First-principles data

When K2Y2Sb2S9 (Pba2, No. 32) is calculated with r²SCAN, the electrons per atom (filled shells, K 3p) is 6.0, the band centre from the valence band top (filled shells, K 3p) is -13.47 eV, the electrons per atom (filled shells, Y 4d) is 1.8, the electrons per atom (filled shells, Sb 5s) is 1.8, the band centre from the valence band top (filled shells, Sb 5s) is -8.27 eV and the electrons per atom (filled shells, Sb 5p) is 2.4.
When CoMn2SiO4 (Cm, No. 8) is calculated with r2SCAN+U, the bulk over shear modulus is 3.56, the longitudinal sound speed is 5.71 km/s, the transverse sound speed is 2.58 km/s, the mean sound speed is 2.91 km/s, the Debye temperature is 376 K and the minimum lattice thermal conductivity is 1.1 W/(m K).
When SrMgSn (Pnma, No. 62) is calculated with r²SCAN, the formation energy is -0.67 eV per atom.
When ordered Mg0.5Cd0.5CoF4 (Cmmm, No. 65) is calculated with r2SCAN+U, the nearest neighbours (Mg–F) is 1.99 Å, the nearest neighbours (Co–F) is 2.01 Å and the nearest neighbours (Cd–F) is 2.17 Å.
When Ga2V3O8 (C2/c, No. 15) is calculated with r2SCAN+U, the hole mass (at 36° from c) is 2.4 m_e, the hole mass (at 36° from the normal to the bc plane) is 3.9 m_e and the hole mass (along b) is 6.5 m_e.
We ran r2SCAN+rVV10 on Sr2AuP (R3m, No. 160) and found that its electron density of states mass is 0.94 m_e, its effective density of conduction states at 300 K is 2.3e+19 per cm³, its distance to the next conduction band is 1.85 eV, its hole mass is 5.2 m_e, its hole density of states mass is 9.5 m_e and its effective density of valence states at 300 K is 7.3e+20 per cm³.
When V4MnRu (Cmmm, No. 65) is calculated with r²SCAN, the elastic constant (C44) is 91.4 GPa, the elastic constant (C55) is 121 GPa and the elastic constant (C66) is 91.1 GPa.
When La4ZnAl3 (P4/mmm, No. 123) is calculated with r²SCAN, the plasma frequency is 3.09 eV, the rms Fermi velocity is 3.68 ×10⁵ m/s, the resistivity times mean free path is 23.0 ×10⁻¹⁶ Ω m², the lowest plasma frequency is 3.03 eV, the highest plasma frequency is 3.20 eV and the resistivity times mean free path along best axis is 22.6 ×10⁻¹⁶ Ω m².